Calculated properties

a-In–Ga–Zn–O with cation ratio In:Ga:Zn = 4:2:3, In atom (bonded to 5 O; 3.35 Å from the defect) at an O vacancy holding one H (charge -1; as H on metal; the missing O was bonded to 3 In; nearest metals In at 1.4 Å, In at 2.1 Å, In at 2.3 Å, Zn at 2.9 Å and Zn at 3.3 Å) | DFT-r2SCAN (remark: not checked against measurements; a learned potential made the glass; it may ionize in a larger cell; metals trap two of the electrons, and in HSE06 such forms are almost never as stable as charge +1; without the cell's charged background, about 0.2 eV higher per unit of positive charge; with the core hole its sign may differ) | In 1s XPS binding energy shift (initial-state approximation) referenced to the mean of all In sites in the defect-free film 0.14 eV | initial-state In 1s core-level shift (CLS) from the same atom's binding energy in the pristine structure -0.04 eV
a-InGaZnO4 (low density, 5.53 g/cc), In atom (bonded to 6 O; 2.90 Å from the defect) at an O vacancy holding two H (charge +2; as one H on metal and a hydroxyl; the missing O was bonded to 2 In, 1 Ga and 1 Zn; nearest metals Ga at 1.7 Å, Zn at 2.0 Å, In at 2.6 Å, In at 2.9 Å and Ga at 3.1 Å) | DFT-r2SCAN (remark: not checked against measurements; a learned potential made the glass; without the cell's charged background, about 0.2 eV higher per unit of positive charge; with the core hole its sign may differ) | In 1s XPS binding energy shift (initial-state approximation) referenced to the mean of all In sites in the defect-free film 0.04 eV | initial-state In 1s core-level shift (CLS) from the same atom's binding energy in the pristine structure -0.14 eV
amorphous In-Ga-Zn oxide (In:Ga:Zn = 2:1:1), In atom (bonded to 6 O; to 5 O without the defect; 3.08 Å from the defect) at an O vacancy (charge +2; the missing O was bonded to 1 In and 2 Ga; nearest metals Ga at 2.3 Å, In at 2.5 Å, Ga at 2.6 Å, In at 3.1 Å and In at 3.6 Å) | DFT-r2SCAN (remark: not checked against measurements; a learned potential made the glass; without the cell's charged background, about 0.2 eV higher per unit of positive charge; with the core hole its sign may differ) | In 1s XPS binding energy shift (initial-state approximation) referenced to the mean of all In sites in the defect-free film -0.40 eV | initial-state In 1s core-level shift (CLS) from the same atom's binding energy in the pristine structure -0.54 eV
amorphous indium-gallium oxide (3:1 In:Ga), In atom (bonded to 6 O; 2.99 Å from the defect) at an O vacancy holding two H (charge 0; as two H on metals; the missing O was bonded to 3 In; nearest metals In at 1.9 Å, In at 2.1 Å, In at 2.1 Å, In at 3.7 Å and In at 3.7 Å) | DFT-r2SCAN (remark: not checked against measurements; a learned potential made the glass; with the core hole its sign may differ) | In 1s XPS binding energy shift (initial-state approximation) referenced to the mean of all In sites in the defect-free film -0.09 eV | initial-state In 1s core-level shift (CLS) from the same atom's binding energy in the pristine structure 0.28 eV
amorphous In-Ga oxide (In:Ga = 1:1), In atom (bonded to 7 O; 3.38 Å from the defect) at interstitial H (charge +1; as a hydroxyl; nearest metals In at 2.6 Å, In at 2.7 Å, In at 2.7 Å, In at 3.0 Å and Ga at 3.0 Å) | DFT-r2SCAN (remark: not checked against measurements; a learned potential made the glass; includes a lasting rearrangement of the glass; without the cell's charged background, about 0.2 eV higher per unit of positive charge; with the core hole its sign may differ) | In 1s XPS binding energy shift (initial-state approximation) referenced to the mean of all In sites in the defect-free film -0.08 eV | initial-state In 1s core-level shift (CLS) from the same atom's binding energy in the pristine structure -0.20 eV
amorphous In-Ga-Zn oxide (In:Ga:Zn = 5:1:6), In atom (bonded to 5 O; 2.71 Å from the defect) at an O vacancy (charge 0; the missing O was bonded to 1 In, 1 Ga and 1 Zn; nearest metals Zn at 1.5 Å, Ga at 1.7 Å, In at 2.7 Å, Zn at 3.2 Å and Zn at 3.4 Å) | DFT-r2SCAN (remark: not checked against measurements; a learned potential made the glass; it may ionize in a larger cell; with the core hole its sign may differ) | In 1s XPS binding energy shift (initial-state approximation) referenced to the mean of all In sites in the defect-free film 0.28 eV | initial-state In 1s core-level shift (CLS) from the same atom's binding energy in the pristine structure -0.07 eV
amorphous form of In2O3, In atom (bonded to 6 O; to 5 O without the defect; 3.00 Å from the defect) at interstitial H (charge -1; as a hydroxyl; nearest metals In at 2.7 Å, In at 2.7 Å, In at 2.8 Å, In at 3.0 Å and In at 3.1 Å) | DFT-r2SCAN (remark: not checked against measurements; a learned potential made the glass; it may ionize in a larger cell; metals trap two of the electrons, and in HSE06 such forms are almost never as stable as charge +1; without the cell's charged background, about 0.2 eV higher per unit of positive charge; with the core hole its sign may differ) | In 1s XPS binding energy shift (initial-state approximation) referenced to the mean of all In sites in the defect-free film 0.04 eV | initial-state In 1s core-level shift (CLS) from the same atom's binding energy in the pristine structure -0.01 eV